{"formula": "Ni4Y2GeAs3", "sg": "P-4m2, tetragonal", "case": "Co incorporated on the As sublattice (5-fold site), 16.7% Co substitution", "xc": "LDA", "density of states within about 0.4 eV of the Fermi level [states/eV per atom]": 0.693, "spin polarisation near the Fermi level [%]": -17.67, "net spin moment of the cell [μB]": 2.276, "largest spin moment on one atom [μB]": 1.426}
{"formula": "Ga3Cu2Sc3", "sg": "Cmcm, orthorhombic", "case": "Lu incorporated on the Sc sublattice (next to 4 Cu, 7 Ga and 4 Sc), 1 in every 18 substituted", "xc": "HLE17", "density of states within about 0.4 eV of the Fermi level [states/eV per atom]": 0.783}
{"formula": "Mg7Sb", "sg": "P-6m2, hexagonal", "case": "neutral Mg vacancy (site 3 of 3), 48-atom supercell", "xc": "HSE06", "remark": "doubtful", "density of states within about 0.4 eV of the Fermi level [states/eV per atom]": 0.355}
{"formula": "Cu2Ti3O", "sg": "P4_132, cubic", "case": "Mn incorporated on the Cu sublattice, 1 in every 8 substituted", "xc": "r²SCAN+rVV10", "remark": "doubtful: the cells may be in different spin or electronic states, so their differences needn't come from the stated change", "density of states within about 0.4 eV of the Fermi level [states/eV per atom]": 0.768}
{"formula": "InZrSb2", "sg": "Amm2, orthorhombic", "case": "neutral H at an interstitial site, 24-atom supercell", "xc": "r²SCAN+D3(BJ)-ATM+SOC", "density of states within about 0.4 eV of the Fermi level [states/eV per atom]": 0.327}
{"formula": "CuNi3Co6", "sg": "Amm2, orthorhombic", "case": "neutral Co vacancy (next to 7 Co, 1 Cu and 4 Ni), 30-atom supercell", "xc": "HISS", "remark": "doubtful: the cells may be in different spin or electronic states, so their differences needn't come from the stated change", "density of states within about 0.4 eV of the Fermi level [states/eV per atom]": 0.231, "spin polarisation near the Fermi level [%]": -12.57, "net spin moment of the cell [μB]": 40.54, "largest spin moment on one atom [μB]": 2.272}
{"formula": "AuCaSrSi3", "sg": "Fmmm, orthorhombic", "case": "Sb incorporated on the Si sublattice (site 1 of 2), 1 in every 12 substituted", "xc": "HSE12s", "density of states within about 0.4 eV of the Fermi level [states/eV per atom]": 0.199}
{"formula": "Ag2Sn", "sg": "P-62m", "case": "Cd substituting for Ag (13-fold site), 1 in 18", "xc": "r²SCAN", "density of states within about 0.4 eV of the Fermi level [states/eV per atom]": 0.302}
{"formula": "Ti3Hf2CN4", "sg": "I4mm, tetragonal", "case": "O incorporated on the N sublattice (site 2 of 4), 1 in every 20 substituted", "xc": "HSE06", "density of states within about 0.4 eV of the Fermi level [states/eV per atom]": 0.300}
{"formula": "Nb2Pd4InGa", "sg": "Pmmm", "case": "Zn substituting for Pd, 1 in 16", "xc": "SOGGA", "density of states within about 0.4 eV of the Fermi level [states/eV per atom]": 0.656}
{"formula": "Al3PtY3Si2", "sg": "P-62m, hexagonal", "case": "neutral interstitial Y, 27-atom supercell", "xc": "r²SCAN", "density of states within about 0.4 eV of the Fermi level [states/eV per atom]": 0.383}
{"formula": "AlFe2Ti", "sg": "P4/mmm, tetragonal", "xc": "r²SCAN", "density of states within about 0.4 eV of the Fermi level [states/eV per atom]": 0.639, "spin polarisation near the Fermi level [%]": -70.40, "largest spin moment on one atom [μB]": 0.759}
{"formula": "Sc3CP", "sg": "Cmcm", "case": "F substituting for C, 1 in 6", "xc": "PBEsol", "remark": "doubtful: the average over energy may be far from the value at the Fermi level itself, and can even change the other way", "density of states within about 0.4 eV of the Fermi level [states/eV per atom]": 0.748}
{"formula": "Fe (iron)", "sg": "Fm-3m, cubic", "xc": "r²SCAN", "remark": "doubtful", "density of states within about 0.4 eV of the Fermi level [states/eV per atom]": 1.622}
{"formula": "Al4NiPt2Ru", "sg": "I4/mmm, tetragonal", "case": "neutral Ni-on-Ru antisite, 32-atom supercell", "xc": "r²SCAN+rVV10", "density of states within about 0.4 eV of the Fermi level [states/eV per atom]": 0.363}
{"formula": "HfTaSe", "sg": "P4/nmm", "xc": "r²SCAN", "density of states within about 0.4 eV of the Fermi level [states/eV per atom]": 0.520}